DFT results

r²SCAN predicts that a Zn atom (neighbours O at 1.96, 2.04 and 2.35 Å; H at 1.60 Å; nearest metal Ga at 2.64 Å; 1.6 Å from the defect) at an O vacancy with one H 2.2 Å away (charge -1; as H on metal; the missing O was bonded to 1 Ga and 3 Zn; the metals nearest to the vacant site are Ga at 1.5 Å, Zn at 1.7 Å, Zn at 1.8 Å, Zn at 2.0 Å and Ga at 3.3 Å) in amorphous gallium zinc oxide with an atomic Ga:Zn ratio of 1:1 (remark: not checked against measurements; a learned potential made the glass; metals trap two of the electrons; without the cell's charged background, about 0.2 eV higher per unit of positive charge; with the core hole its sign may differ) has a Zn 1s XPS binding energy shift (initial-state approximation) referenced to the mean of all Zn sites in the defect-free film of 1.19 eV and an initial-state Zn 1s core-level shift (CLS) from the same atom's binding energy in the pristine structure of 0.86 eV. r²SCAN predicts that a Zn atom (neighbours O at 1.88, 1.90 and 1.91 Å; nearest metal Zn at 2.70 Å; 2.88 Å from the defect) at interstitial H (charge +1; as a hydroxyl; nearest metals Zn at 2.5 Å, Zn at 2.5 Å, In at 2.6 Å, Zn at 2.9 Å and Zn at 2.9 Å) in amorphous indium zinc oxide with an atomic In:Zn ratio of 1:1 (remark: not checked against measurements; a learned potential made the glass; without the cell's charged background, about 0.2 eV higher per unit of positive charge; with the core hole its sign may differ) has a Zn 1s XPS binding energy shift (initial-state approximation) referenced to the mean of all Zn sites in the defect-free film of 1.00 eV and an initial-state Zn 1s core-level shift (CLS) from the same atom's binding energy in the pristine structure of 0.41 eV. r²SCAN gives a Zn atom (bonded to 5 O; 3.43 Å from the defect) at an O vacancy holding one H (charge -1; as H on metal; the missing O was bonded to 1 Ga and 3 Zn; nearest metals Zn at 1.7 Å, Ga at 2.1 Å, Zn at 2.5 Å, Zn at 2.8 Å and In at 2.8 Å) in amorphous mixed oxide of indium, gallium and zinc in the atomic proportions 2:1:2 (remark: not checked against measurements; a learned potential made the glass; it may ionize in a larger cell; metals trap two of the electrons, and in HSE06 such forms are almost never as stable as charge +1; without the cell's charged background, about 0.2 eV higher per unit of positive charge; with the core hole its sign may differ) a Zn 1s XPS binding energy shift (initial-state approximation) referenced to the mean of all Zn sites in the defect-free film of -0.37 eV and an initial-state Zn 1s core-level shift (CLS) from the same atom's binding energy in the pristine structure of 0.12 eV. r²SCAN gives a Zn atom (bonded to 4 O; 3.61 Å from the defect) at an O vacancy (charge 0; the missing O was bonded to 1 Ga and 2 Zn; nearest metals Zn at 1.3 Å, Ga at 1.6 Å, Ga at 2.8 Å, Zn at 2.9 Å and Zn at 3.4 Å) in amorphous mixed oxide of indium, gallium and zinc in the atomic proportions 1:3:6 (remark: not checked against measurements; a learned potential made the glass; with the core hole its sign may differ) a Zn 1s XPS binding energy shift (initial-state approximation) referenced to the mean of all Zn sites in the defect-free film of 0.43 eV and an initial-state Zn 1s core-level shift (CLS) from the same atom's binding energy in the pristine structure of 0.08 eV.